[r2SCAN+rVV10] U₂O₂Te (space group I4/mmm): net moment = 0.00 μB/atom
[r2SCAN] HfNi4Be4 (space group P42/nmc): energy of formation = -0.28 eV/atom
[r2SCAN] ZrVB₄ (space group P6/mmm): volume = 9.0 Å³/atom
[r2SCAN] C15 GdMg₂: shear modulus = 22.9 GPa, Young's modulus = 58 GPa
[PBEsol+DMFT at 600 K] BaLaTi₂O₅ (space group P4/mmm): magnetic ions' share of the states at the poorer edge of the gap by DMFT, taken as 0 if there is no gap or a wide band sets it = 0.0 %
[PBE] CsAgPo (space group Cmcm): energy of formation = -0.49 eV/atom
[HSE06] YBe₃As₃ (space group R-3): theoretical least direct gap = 1.48 eV
[HSE06] NaAuTe₄ (space group P2₁/c): theoretical least direct gap = 0.72 eV
[r2SCAN] Mn₇Ga (space group Im-3m): energy of formation = -0.06 eV/atom
[PBEsol+DMFT at 600 K with a fixed double counting, paramagnetic] YCo5 (space group P6/mmm): paramagnet's gap by DMFT = 0.0 eV, mass enhancement by DMFT = 2.2, electronic heat capacity coefficient γ by DMFT, per formula unit = 88.5 mJ/(mol K²), largest instantaneous local moment along one axis by DMFT = 1.58 μB, paramagnet's largest lasting local moment along one axis by DMFT = 0.8 μB
[r2SCAN] VNiP (space group P-62m): bulk modulus = 201 GPa
[r2SCAN] Mn₄OSe₃ (space group R3m): largest atomic moment = 3.88 μB, magnetisation = 0.64 T, lead of parallel spins over the best other order = -352 meV per magnetic atom
[PBE] IrCu (space group P4/mmm), treated as non-magnetic: volume = 13.3 Å³/atom
[r2SCAN] As₂SeS₂ (space group Cm): density = 3.28 g/cm³, energy above competing phases = 24 meV/atom, cohesive energy = 2.97 eV/atom
[PBEsol] RaHfF₆ (space group Fm-3m): theoretical band gap = 7.03 eV
[PBE] AgBa2BiO6 (space group R-3): volume = 15.5 Å³/atom
[DD-RSH-CAM with spin-orbit coupling] CsTl₄I₅ (space group P4/mmm): theoretical band gap = 2.27 eV
[r2SCAN+rVV10] Al₂Ti₃S₆Br₆ (space group P-31m): net moment = 0.00 μB/atom
[PBE] TaMnNi₂ (space group I-4m2): density = 11.31 g/cm³, energy above competing phases = 140 meV/atom, cohesive energy = 5.55 eV/atom, states at Fermi level = 0.88 per eV per atom
[PBE] chromium mononitride (CrN) (space group P6₃mc): net moment = 0.04 μB/atom
[r2SCAN+D4] H₄P₂O₃ (space group C2): volume = 11.7 Å³/atom
[r2SCAN+rVV10] BePdF6 (space group P1): shear modulus = 29.3 GPa, Young's modulus = 71.1 GPa
[r2SCAN] BaIr₂GeAs (space group I4mm): net moment = 0.00 μB/atom
[r2SCAN] Mn₃SnC (space group Pm-3m): volume = 13.7 Å³/atom